Computed values

| Formula | System | Functional | Remark | ¹⁷O quadrupolar coupling constant C_Q [MHz] | Quadrupolar asymmetry |
|---|---|---|---|---|---|
| amorphous InGaZnO4 of low density (5.53 g/cm³) | O atom (bonded to 3 Ga at 1.84 to 1.97 Å), defect-free, quenched sample 3 | DFT-r2SCAN | such values missed their lab check; a learned potential made the glass | 4.41 | 0.63 |